The (110) surface of AlN (F-43m) (13.9 Å film) was studied in HSE06@PBE, where its CBM depth below vacuum equals 2.6 eV. When AlN (P63mc) is measured, the electron affinity is 1.9 eV. A (11-20) slab of AlBN2 (P3m1) (film thickness 5.7 Å) was studied in DFT-PBE, where its CBM depth below vacuum equals 2.7 eV. The (001) surface of LiNbO3 (C2/c) (9.8 Å film) was studied in r²SCAN+D3(BJ)-ATM, where its CBM depth below vacuum equals 3.3 eV. Experiment gives LiNbO3 (R3c) an electron affinity of 1.5 eV. The (100) surface of HfMoO5 (Pmn21) (9.6 Å film) was studied in PBE0@PBE, where its CBM depth below vacuum equals 4.6 eV. A (110) slab of CdTe (film thickness 11.7 Å) was studied in HSE06@PBE, where its CBM depth below vacuum equals 3.8 eV. In experiments on CdTe (zinc blende, F-43m), the electron affinity is 4.3 eV. Within DFT-PBE, a sheet of HfSSe (P3m1) (3 layers thick) is found to have a CBM depth below vacuum of 5.2 eV. Within DFT (LDA), the (110) surface of AlTaO4 (C2/m) (7.2 Å film) is found to have a CBM depth below vacuum of 3.6 eV. A (001) slab of KAgSiO3 (C2/c) (film thickness 5.0 Å) was studied in DFT-PBEsol, where its CBM depth below vacuum equals 1.9 eV. Within DFT-HSE06, the (100) surface of Al3PAs2 (I-4m2) (7.9 Å film) is found to have a CBM depth below vacuum of 4.1 eV. A (10-10) slab of B4 MgO (film thickness 11.4 Å) was studied in PBEsol+D3(BJ), where its CBM depth below vacuum equals 2.7 eV. In the lab, MgO (Fm-3m) shows an electron affinity of 1 eV. Within DFT-PBEsol, a (11-20) slab of Cd2SSe (P3m1) (film thickness 4.2 Å) is found to have a CBM depth below vacuum of 3.8 eV. Within HSE06@PBE, a sheet of Al2Cl5F (remark: doubtful) is found to have a CBM depth below vacuum of 2.0 eV.